[r2SCAN+rVV10] isolated slab with 8 metal-atom layers built from bulk ferroelectric Pca21 HfO2 in the (101) orientation, polar axis c, with 5 H2O taken up on each face per 36 Å² cell (remark: not checked against measurements; some molecules are loosely bound and turn easily; sensitive to the arrangement of H): E_vac at the face with positive polarisation charge referenced to E_vac at the face with negative polarisation charge = -4.06 eV